Computed values

When Cu2Co9O11 in P-3m1 is calculated with r²SCAN+U, the V/N is 10.2 Å^3/atom.

We ran DFT (r2SCAN) on TaW5BeGe in #25 and found that its total magnetic moment per atom is 0.00 μB per atom.

We ran DFT (r2SCAN) on cadmium indate in #74 and found that its computed bandgap is 0.66 eV.

When SrCaS2 in #123 is calculated with HSEsol, the computed bandgap is 3.26 eV.